DFT results

Crystal & Space group & Theory & Magnetic moment [μB/atom] \\
\hline
tetragonal CuMnTi$_{6}$ & I4/mmm, tetragonal & DFT (r2SCAN) & 0.00 \\
Sr4Hf3IrO12 & P-1 & DFT (r2SCAN) & 0.05 \\
orthorhombic BaCrCuTe$_{3}$ & Cmcm, orthorhombic & r2SCAN+rVV10 & 0.51 \\
YZrIrO6 & P-31c & DFT (r2SCAN) & 0.00 \\
orthorhombic CoIr$_{2}$ & Cmcm, orthorhombic & DFT (r2SCAN) & 0.00 \\
monoclinic MnO$_{6}$OsRa & C2, monoclinic & r2SCAN+U & 0.00 \\
Tl3FeCl5 & I422 & r2SCAN+U+rVV10 & 0.00 \\
tetragonal LiO$_{6}$RuTe & P4$_{2}$nm, tetragonal & DFT (r2SCAN) & 0.00 \\
monoclinic B$_{4}$FeNa$_{3}$O$_{9}$ & P2$_{1}$/m, monoclinic & r2SCAN+U & 0.00 \\
SrMnTi(PO4)3 & Cc & r2SCAN+U & 0.22 \\
W2Mn5SiB2 & P4/mbm & DFT (r2SCAN) & 0.00 \\
NaBiCu2O4 & P4/nmm & DFT (r2SCAN) & 0.00 \\
tetragonal Pd$_{4}$Pt & I4/m, tetragonal & DFT (r2SCAN) & 0.44 \\
cubic Br$_{3}$Cl$_{4}$Pu$_{3}$ & I$\bar{4}$3d, cubic & r2SCAN+rVV10 & 1.70 \\
LiMnRuO6 & C2 & DFT (r2SCAN) & 0.00 \\
TlNiPuF6 & P-31c & r2SCAN+U & 0.00 \\